First-principles data

Crystal, Space group, Method, Result
Ir2Ba3O7, I4/mmm, DFT-r2SCAN, nearest neighbours (Ir–O) 2.01 Å; nearest neighbours (Ba–O) 2.69 Å
MnTeS2, P2/m, r2SCAN+rVV10, nearest neighbours (Mn–S) 2.32 Å; nearest neighbours (Te–Te) 2.74 Å